Calculations on a shorted capacitor of wurtzite ZnO (0001) between Ag(111) electrodes (8 cation planes thick, fcc Ag strained to fit the film, abrupt single-domain model, at the interface that the polarization points away from) with r²SCAN+rVV10 (remark: not checked against measurements) yield an areal density of contacts between oxygen in the film and silver in the electrode of 11.1 per nm², a minimum d(O–Ag) across the interface (film O, electrode Ag) of 2.33 Å, an interatomic distance averaged over O(film)···Ag(electrode) contacts of 2.36 Å, an areal density of contacts between zinc in the film and silver in the electrode of 11.1 per nm², a minimum d(Zn–Ag) across the interface (film Zn, electrode Ag) of 2.90 Å and an interatomic distance averaged over Zn(film)···Ag(electrode) contacts of 2.97 Å.